trigonal NaSTl in P3m1, trigonal by SCAN+rVV10 -> effective mass of electrons 0.43 mₑ
Co2In3 in P-3m1 by DFT-LDA -> ΔE_f 0.04 eV atom⁻¹